## monoclinic Ni₂GaP(010) surface (P2₁/c), 8.4-Å-thick slab
HSE06 results
remark: doubtful: it includes the strain energy of another functional's geometry
surface energy: 1.4 J/m²

## orthorhombic Pd₇SiAl₈ (Cmmm), middle dopant pair
PBEsol results
remark: doubtful
interaction energy of the pair (negative for attraction): 0.469 eV

## tetragonal AgAl₃(110) surface (P4/nmm), 10.2-Å-thick slab
HLE17 results
density of states within about 0.2 eV of the Fermi level: 0.475 states/eV per atom

## tetragonal RuAl₅ (I4/mcm)
HSE06 results
formation energy: -0.4 eV per atom

## cubic EuCu₃Mn₄O₁₂ (Im3̄), Fe at the Mn position (Fe_Mn), 1 of 8 replaced
MS1 results
remark: not the ground state
density of states within about 0.4 eV of the Fermi level: 0.368 states/eV per atom
spin polarisation near the Fermi level: 47.69 %
net spin moment of the cell: 40.83 μB
largest spin moment on one atom: 6.144 μB

## monoclinic Sr₅N₂S₂(100) surface (C2/m), 11.3-Å-thick slab
PBEsol results
ionization energy: 3.1 eV

## W2CrS4Se2 (P3m1), neutral S vacancy (site 3 of 4), 36-atom cell
r²SCAN+rVV10 results
remark: doubtful: the cells may be in different spin or electronic states, so their differences needn't come from the stated change
net spin moment of the cell: 8 μB
largest spin moment on one atom: 2.353 μB

## orthorhombic HfZrTaWSi₂ (Pmn2₁)
PBEsol results
density of states within about 0.4 eV of the Fermi level: 0.290 states/eV per atom
energy of mixing from Hf2TaWSi2 and Zr2TaWSi2 in the Pmn21 structure: -0.134 meV/atom

## tetragonal ordered Hg₀.₅Zn₀.₅Se (P4̄m2), Cl at the Se position (Cl_Se), 1 of 16 replaced
PBEsol results
remark: doubtful
substitution energy: 0.2 eV

## monoclinic ordered Cd₀.₆Zn₀.₄Te (Cm)
Stillinger-Weber (force field) results
elastic Debye temperature: 197.1 K

## rhombohedral TaMo₆ (R3̄), Nb at the Ta position (Nb_Ta), 1 of 5 replaced
HSE06 results
substitution energy: 0.1 eV

## triclinic Cs₃MnO₃ (P1), neutral O vacancy defect (Vac_O) (site 3 of 3), periodic cell with 28 atoms
HSE06 results
computed widest gap near the Fermi level: 1.043 eV
computed gap between filled and empty levels: 1.043 eV
net spin moment of the cell: 0.000 μB
largest spin moment on one atom: 3.808 μB

## hexagonal YAuSi(101̄0) surface (P6̄2m), 6.0-Å-thick slab
HSE06 results
computed band gap: 0.0 eV

## orthorhombic Ba₄BiI₅ (Immm), neutral I vacancy defect (Vac_I) (4-fold site), periodic cell with 30 atoms
PBEsol results
remark: doubtful
net spin moment of the cell: 0.497 μB
largest spin moment on one atom: 0.020 μB

## BaRhIn₂, (001)-cut slab, around 8 angstroms thick, outermost indium swapped out for gallium
HSE06 results
work function: 3.6 eV

## tetragonal Mg₃PtPd₂ (P4/mmm), Li at the Pd position (Li_Pd), 12.5% Li doping
PBEsol results
density of states within about 0.4 eV of the Fermi level: 0.308 states/eV per atom

## hexagonal Zr₄InGeN₂(112̄0) surface (P6̄m2), 4.9-Å-thick slab
PBEsol results
surface energy: 1.8 J/m²

## trigonal HfZr₃Sn₂N₂ (P3m1), Na at the Zr position (Na_Zr) (site 1 of 3), 1 of 12 replaced
HSE06 results
density of states within about 0.4 eV of the Fermi level: 0.368 states/eV per atom

## tetragonal HgAl₂S₄ (I4̄), Cd at the Al position (Cd_Al) (site 1 of 2), 1 of 10 replaced
SevenNet-0 (machine-learned potential) results
substitution energy: 2.1 eV

## Pt6Ge3Si (Amm2), (010) surface, 5.2 Å film
r²SCAN+SOC results
density of states within about 0.2 eV of the Fermi level: 0.415 states/eV per atom

## Au₅Ag₆Ga, (001)-cut slab, t_film ≈ 12 Å, surface ∥ parent {110}_tet, Li replacing the outermost Ag
BEEF-vdW results
work function: 4.1 eV

## tetragonal CaNiO₃(100) surface (I4/mcm), 5.0-Å-thick slab
vdW-DF2 results
density of states within about 0.2 eV of the Fermi level: 0.776 states/eV per atom
largest spin moment on one atom: 0.001 μB

## monoclinic TiNb₄ (C2/m)
PET-MAD-S 1.6 (machine-learned potential) results
volume: 18 Å³ per atom

## monoclinic Pd₂Te₂SeS (P2₁), neutral Pd vacancy defect (Vac_Pd) (site 1 of 2), periodic cell with 24 atoms
r²SCAN+rVV10 results
mean outward shift of the defect site's first shell of neighbours: 0.071 Å
largest shift of a host atom: 0.436 Å

## rhombohedral Ba₆Sr₈Ca (R3̄)
PET-OMAD-S (machine-learned potential) results
formation energy: 0.0 eV per atom

## rhombohedral Ti₂RhC (R3̄m)
HSE06 results
density of states within about 0.4 eV of the Fermi level: 0.471 states/eV per atom

## SrPt3Ga4 (P4/mmm)
r2SCAN results
lattice constant a: 4.304 Å
lattice constant c: 8.248 Å

## U3Sb4 (I-43d)
r2SCAN results
largest spin moment on one atom: 2.399 μB
experiment: ordered moment 1.72 μB (Th3P4 type, for U, U1-4 sites, net moment along [001])

## orthorhombic InMnF₃(100) surface (Ama2), 8.1-Å-thick slab
TASK results
remark: not the ground state
largest spin moment on one atom: 4.656 μB

## anti-CdI2-type Ti₂O, Ag at the Ti position (Ag_Ti), 1 of 18 replaced
TM results
remark: doubtful: it includes the strain energy of another functional's geometry
substitution energy: 2.7 eV

## rhombohedral Ba₂Pt₆GaGe (R3̄m)
BEEF-vdW results
density of states within about 0.4 eV of the Fermi level: 0.408 states/eV per atom

## hexagonal Bi₃Se₃O(0001) surface (P6₃/m), 12.1-Å-thick slab
GAM results
density of states within about 0.2 eV of the Fermi level: 0.392 states/eV per atom